DFT results

## RbGa(SeO3)(SeO4) [R-3m]
r²SCAN results
ΔE_f: -1.30 eV per atom

## Y3RuGe2 [Pnma]
r²SCAN results
ΔE_f: -0.81 eV per atom

## C14H9ClN2O2 [P2_1]
r2SCAN+rVV10 results
ΔE_f: -0.09 eV per atom

## CrPt9Ga2 [P4/mmm]
r²SCAN results
ΔE_f: -0.41 eV per atom

## MgPtGa2 [Cmcm]
r²SCAN results
ΔE_f: -0.64 eV per atom

## BiSbTe2 [P3m1]
r2SCAN+rVV10 results
ΔE_f: -0.14 eV per atom

## Mn4O7F [Pc]
r2SCAN+U results
ΔE_f: -1.93 eV per atom

## TaCoIrAl [F-43m]
r²SCAN results
ΔE_f: -0.71 eV per atom

## Sr5Zn3 [P4/mmm]
r²SCAN results
ΔE_f: -0.14 eV per atom

## Lu2O2Se [P-3m1]
r²SCAN results
ΔE_f: -3.35 eV per atom

## La3FeBi [P6_3/mmc]
r2SCAN+rVV10 results
ΔE_f: -0.39 eV per atom

## SrCa7Mn8O21 [P1]
r2SCAN+U results
ΔE_f: -2.53 eV per atom

## Ti8CO3 [C2/m]
r²SCAN results
ΔE_f: -1.68 eV per atom

## CaZnPI [R-3m]
r2SCAN+rVV10 results
ΔE_f: -1.18 eV per atom

## Rh2HfGe [I4/mmm]
r²SCAN results
ΔE_f: -0.84 eV per atom

## fct CoPt
r²SCAN results
ΔE_f: -0.14 eV per atom